Calculated properties

the aqueous cleavage of the Hf-O bond of Hf(OH)3-OHf(OH)3 (a cluster model of HfO2) by HF2⁻, 3 further explicit waters, etchant at 1 mol/L, a path on which the metal first binds the new group; ωB97M-V/SMD//B3LYP-D4 (remark: this method missed its lab check; the metal has fewer neighbors than in many solids, so may react far more easily than its film; the metal may hold too few waters; ωB97M-V's barriers on metals are below measured ones; forms with a further bridge, which can be much lower, were left out); Gibbs energy barrier at 25 °C (largest rise from the reactants or any minimum reached first): 60.6 kJ/mol; log10 of the Eyring rate per bond in s⁻¹ (25 °C, 1 mol/L of etchant): 2.2
amorphous oxide with a metal composition of In:Ga:Zn = 3:2:1, Zn atom (bonded to 4 O; 2.94 Å from the defect) at an O vacancy (charge +2; the missing O was bonded to 2 In, 1 Ga and 1 Zn; nearest metals In at 2.4 Å, In at 2.5 Å, Ga at 2.6 Å, Zn at 2.9 Å and Zn at 3.0 Å); DFT-r2SCAN (remark: such values missed their lab check; a learned potential made the glass); quadrupole coupling C_Q of ⁶⁷Zn: 27.4 MHz; field-gradient asymmetry η: 0.62
the gas-phase abstraction Ru(acac)3 + OH → Ru(CH3C(O)CHC(CH2)O)(acac)2 + H2O, acac: acetylacetonate; ωB97X-D3(BJ); activation entropy at 298 K and 1 bar (from separated reactants, triplet path): -153.5 J/(mol K); zero-point contribution to the activation enthalpy (from separated reactants, triplet path): -3.7 kJ/mol
initially clean GaAs(110) with 1.5 Cl atoms added per nm², recoil ejection of AsCl from the surface, 1.35 nm² cell, 0 K, one simulation of a 6.19 eV kick along the outward normal to the whole AsCl unit, which is anchored by 3 As-Ga bonds and whose As sits 1.99 Å below the top atom; r2SCAN molecular dynamics; magnetic moment within the AsCl's atomic spheres (at 201.25 fs): 0.86 μB; magnetic moment within the AsCl's atomic spheres (at 277.16 fs): 0.95 μB
BiSbTe3 (space group No. 10), interstitial Ar, atomically ordered alloy, each species in equilibrium with its pure elemental phase; rev-vdW-DF2 with HSE06 band edges (remark: an unsure finite-size correction; a lower state may be missing; not converged with the cell's size; not checked against measurements); formation energy with Fermi level in mid gap: 1.93 eV; most stable charge with Fermi level in mid gap: 0.00 e
wurtzite aluminum nitride, Ge-for-Al substitution neighboring a Zr-for-Al substitution, charge 0, atom: N with 3 Al at 1.80 to 2.00 Å and 1 Zr at 2.01 Å, 2.0 Å from the defect; HSE06 ΔSCF on r2SCAN geometries (remark: such values missed their lab check); core-level N 1s binding-energy shift (relative to the perfect crystal): -1.47 eV
platinum dialuminide (space group No. 225), Au-for-Pt substitution; optB86b-vdW on r2SCAN geometries (remark: not checked against measurements); solution energy (against bulk Au and bulk Pt): 1.25 eV
diamond cubic silicon, Au substitutional neighboring a Ga substitutional, charge 0, spin 1, about C3v symmetry, nucleus: Ga with 3 Si at 2.39 Å and 1 Au at 2.66 Å, part of the defect, 2.66 Å from the atom with the most spin; r2SCAN on HSE06 geometries (remark: the ground state is unsure); net spin on the atom (in its Voronoi cell): 0.023 electrons
amorphous oxide of In and Zn in the atomic ratio 1:5, O atom (bonded to 1 In and 3 Zn; 4.00 Å from the defect) at interstitial H (charge +1; as a hydroxyl; nearest metals Zn at 2.2 Å, Zn at 2.3 Å, Zn at 2.5 Å, Zn at 2.8 Å and Zn at 2.9 Å); LAK on r2SCAN geometries (remark: such values missed their lab check; a learned potential made the glass); quadrupole coupling C_Q of ¹⁷O: 3.16 MHz
bare RuAl(110), ordered monolayer of the phosphonic acid C12H27O3P (R-PO(OH)2 → RPO3H* + ½ H2, R = dodecyl), 3.19 molecules per nm², 2 per cell; optB88-vdW on rev-vdW-DF2 geometries (remark: not checked against measurements; r2SCAN+rVV10's magnetism here may be an artefact; noisy by about 0.05 eV); work function of the uncoated surface: 4.92 eV
an O vacancy with added H near the interface of SiO2 on Si(001), 0.3 Å into the Si from interface 1; HISS (remark: one site in one model; not checked against measurements); passivation reaction energy (negative if exothermic) exchanging atoms with H2 molecules (Fermi level at mid-gap of Si): 0.86 eV
third transition state in the aqueous cleavage of the Si-Si bond of SiF3-Si(OH)3 (a cluster model of silicon) by HF, 3 further explicit waters, etchant at 1 mol/L, associative path; at this point: H transfer; ωB97M-V/SMD//B3LYP-D4; intrinsic atomic orbital charge on the central Si: 2.06 e; intrinsic atomic orbital charge on the leaving Si: 1.13 e
reaction Rh(acac)(cod)* → Rh(CH3C(O)CHC(CH2)O)(cod)* + H* on Rh(111) precovered with 15.9 Zn per nm², 1.57 nm² cell, acac: acetylacetonate, cod: 1,5-cyclooctadiene; harmonic transition-state theory on RPBE//rev-vdW-DF2 (remark: may be too fast, as any rise to the separated fragments isn't counted; the reactant is unbound in this method, so this means little); log10 of the forward rate constant in s⁻¹ (200 °C): -11.9; log10 of the forward rate constant in s⁻¹ (300 °C): -7.8; log10 of the forward rate constant in s⁻¹ (400 °C): -4.8
α-cristobalite SiO2(101) with a single-silanol density of 4.9 nm⁻², band of the Si-O stretch of OH bonded to Si (mixed with the motion of the slab's own bonds; bend of OH bonded to Si; 2 modes per cell) at the reacting site before the step O-SiMe3* + GaMe3 → O-GaMe2* + SiMe4 (earlier: SiMe3(NMe2) binds at O-H and loses NMe2 as HNMe2), cell area 1.6 nm²; r2SCAN+rVV10 (remark: such values missed their lab check in r2SCAN+rVV10); harmonic wavenumber (intensity-weighted mean): 971 cm-1; harmonic wavenumber with D in place of H: 939 cm-1
an extra Ir atom in densified amorphous SiO2, charge +2, Fermi level at mid-gap, mean over cells' lowest sites; PBEsol on r2SCAN geometries (remark: not checked against measurements; the glass is a bond-switching model); solution energy (against bulk Ir): 7.49 eV; solution energy (against a free Ir atom): -0.89 eV
the reaction CH2CHCH2* → CH2CHCH* + H* on Al-terminated Ni2Al3(10-11); harmonic transition-state theory on r2SCAN+rVV10//rev-vdW-DF2 (remark: the same calculation in rev-vdW-DF2 missed its lab check on barriers); log10 of the forward rate constant in s⁻¹ (200 °C): 0.2; log10 of the forward rate constant in s⁻¹ (300 °C): 2.5; log10 of the forward rate constant in s⁻¹ (400 °C): 4.2; log10 of the backward rate constant in s⁻¹ (300 °C, per site at unit coverages): 2.1
polar orthorhombic HfO2 with Ti substituting for 6.25% of the cations, (111) film, -2% biaxial strain, Hf30Ti2O64 SQS cell, homogeneous polarization switching via the tetragonal phase; r2SCAN+rVV10 (remark: not checked against measurements); switching barrier: 65.5 meV per formula unit; energy of the reversed state relative to the start, with the dopants left in place: -1.6 meV per formula unit; spontaneous polarization (half the charge switched along c): 58.7 μC/cm²; spontaneous polarization (normal to the film): 35.0 μC/cm²
aqueous cleavage of the Zr-O bond of Zr(OH)3-OZr(OH)3 (a cluster model of ZrO2) by oxalic acid, 3 further explicit waters, etchant at 1 mol/L, a second alternative to the lowest path found, a path on which the metal first binds the new group; ωB97M-V/SMD//B3LYP-D4 (remark: this method missed its lab check; the vibrations don't confirm a saddle; the metal has fewer neighbors than in many solids, so may react far more easily than its film; the metal may hold too few waters; ωB97M-V's barriers on metals are below measured ones; forms with a further bridge, which can be much lower, were left out); Gibbs energy barrier at 25 °C (largest rise from the reactants or any minimum reached first): 54.0 kJ/mol
W (space group Im-3m), randomly placed Zr atoms on W sites, 6.0 per 100 lattice sites; r2SCAN on PBEsol geometries; rough share of the projected density of states at the Fermi level (on W): 96 %; rough share of the projected density of states at the Fermi level (on Zr): 4 %
interstitial F atom beneath the PtSi(011) surface with Si termination, axes b < a < c, 1.3 F atoms/nm², most stable site up to 2.37 Å deep; BEEF-vdW on rescaled rev-vdW-DF2 geometries (remark: the same calculation in rev-vdW-DF2 missed its lab check on pure metals); absorption energy (F taken from gaseous HF minus ½ H2, negative if exothermic): 1.39 eV; energy relative to F on the surface: 3.21 eV
reaction Ni(CH2CHCH2)(Cp)* → Ni(cyclo[CCHCHCHCH])(CH2CHCH2)* + H* on Ni/Si-terminated NiSi(111) precovered with 4.3 I per nm², surface cell area 1.16 nm²; harmonic transition-state theory on optB88-vdW//rev-vdW-DF2 (remark: the same calculation in rev-vdW-DF2 missed its lab check on clean surfaces' barriers; the layer rearranges into a higher form than its reference, and a lower one may exist; the barrier may be too high, as the path starts above the reactants' lowest state; may be too fast, as any rise to the separated fragments isn't counted); log10 of the forward rate constant in s⁻¹ (200 °C): 4.9; log10 of the forward rate constant in s⁻¹ (300 °C): 6.4; log10 of the forward rate constant in s⁻¹ (400 °C): 7.5
W(110)/amorphous Al2O3/W(110) with an excess of 6.2 O atoms nm⁻², O atom (bonded to 3 Al at 1.73 to 1.82 Å; 2.8 Å from the defect's centre; 3.3 Å into the amorphous Al2O3 from the electrode's outer plane) at N on O's site (1.2 Å outside the electrode's outer plane) in a stack; r2SCAN ΔSCF (remark: atoms' shifts narrowly missed their lab check; one small model of the interface; the stack has a lower, rebuilt form; the oxide's binding energies are probably too high); core-level O 1s binding energy (from the Fermi level, calibrated to one measured line): 531.84 eV
3C-gallium phosphide, S-for-P substitution neighboring a S-for-P substitution, charge +1, spin 1/2, about C2v symmetry, nucleus: Ga with 2 P at 2.39 to 2.40 Å and 2 S at 2.53 Å, with the most spin; r2SCAN on HSE06 geometries (remark: this charge is never the stable one; the isotropic part lacks core polarization; in a test radical the isotropic part was over 25% off the all-electron value); isotropic ⁶⁹Ga hyperfine coupling a: 3413 MHz; axial ⁶⁹Ga hyperfine coupling b (A∥ = a + 2b): 34.9 MHz
4-atom Nb cluster on bare β-Mo2N(001), most favorable stacked or standing-up configuration; DFT-PBEsol; shortest Nb-Nb distance within the cluster: 2.27 Å; shortest distance to a surface N atom: 2.10 Å; net Bader charge on the cluster: 1.17 e; net Hirshfeld spin moment on the cluster: 0.0 μB; adhesion energy against the free cluster frozen in this shape (positive if bound): 10.81 eV
interstitial N near the interface of amorphous Al2O3 on amorphous InGaZn4O7, 1.7 Å into the amorphous InGaZn4O7 from interface 1, bonded to 1 Al + 2 O at charge +3, bonded to 1 O + 3 Zn at charge -1, Fermi level at the VBM of amorphous InGaZn4O7, against N2 molecules; DFT-HSE06 (remark: one site in one model; not checked against measurements); formation energy (charge 0): 4.00 eV; formation energy (charge -1): 6.73 eV
amorphous oxide of In and Ga in the atomic ratio 3:1, O atom (bonded to 3 In and 1 Ga; 2.73 Å from the defect) at an O vacancy holding two H (charge +2; as one H on metal and a hydroxyl; the missing O was bonded to 3 In and 1 Ga; nearest metals Ga at 2.0 Å, In at 2.1 Å, In at 2.2 Å, In at 2.4 Å and In at 3.6 Å); HSE06 on r2SCAN geometries (remark: such values missed their lab check; a learned potential made the glass); quadrupole coupling C_Q of ¹⁷O: -2.67 MHz
interstitial O beneath the TiN(100) surface, weakest-bound O at 9.8 atoms/nm² (7/cell), most stable site at 2.15–4.3 Å depth, others still adsorbed; rev-vdW-DF2 (remark: metastable, as a structure with a displaced host atom lies over 1 eV lower); largest displacement of a host atom (in the cell, from all its O atoms together): 0.92 Å; strain energy of the host lattice (in the cell, from all its O atoms together): 13.46 eV
(0001) surface of β-Si3N4 with OH and NH coverages of 6.0 and 6.0 nm⁻², Ta atom (in C16H40N4Ta, which has no bond to the surface; bonded to 4 N) of reacted Ta(NtBu)(NEt2)3 (turned into C16H40N4Ta (with H from the slab, with no bond to the surface)), 0.67 nm⁻² coverage; r2SCAN ΔSCF on r2SCAN+rVV10 geometries (remark: its lab check passed, but had no case like this; the surface is metastable, as it has a lower form; its calibration, in a metal, may not carry over; other products may be lower; less sure for a transition metal in a compound); core-level Ta 4f7/2 binding energy (from the vacuum level of the adsorbate-free surface, calibrated to one measured line): 30.17 eV
amorphous oxide with a metal composition of In:Ga:Zn = 4:1:1, O atom (bonded to 3 In at 2.07 to 2.25 Å), sample 6, generated by quenching, no defect introduced; r2SCAN with semicore states (remark: such values missed their lab check; a learned potential made the glass; the sign means little, as η is near 1); quadrupole coupling C_Q of ¹⁷O: 3.03 MHz
thermal ALD of CuAl2 on Al/Cu-terminated θ-CuAl2(101) from Cu(dmap)2, then Al(CH3)3, then H2, doses: 10 Pa for 2 s then 100 Pa for 10 s then 100 Pa for 10 s, with 5 s purges, dmap: 1-dimethylamino-2-propoxide; a mean-field microkinetic model on RPBE//rev-vdW-DF2 (worse than guessing on published processes) (remark: this model missed its lab check; the precursor already loosens a ligand as it lands; the model has no sink for the precursor's carbon, so any that stays limits growth; saturation is unsure, as dense layers rebuild the surface; growth, off the film's composition, with solid C favoured; the co-reactant alone keeps depositing its own metal); net Al growth per cycle (300 °C): 0.37 atoms/nm²; net Cu growth per cycle (300 °C): 0.66 atoms/nm²
CH3CH(CH3)OH adsorbed on Ru(0001) precovered with 5.9 CH3 per nm², 1.02 nm² cell; RPBE//rev-vdW-DF2 (remark: the same calculation in rev-vdW-DF2 missed its lab check on clean surfaces); adsorption energy (negative if bound): 0.37 eV; change in adsorption energy from the clean surface (positive if weaker): 0.39 eV
Ge(001)-2×1 with adsorbed Cl on all spectator sites, band of the antisymmetric deformation of SiH3 bonded to Ge (2 modes per cell) at the reacting site after the step SiH4(g) → SiH3* + H* (at the two atoms of one dimer (bare Ge and bare Ge)), cell area 2.6 nm²; rev-vdW-DF2 (remark: not checked against measurements; the product may have lower forms); infrared intensity (per cell, field normal to the surface): 2.7 km/mol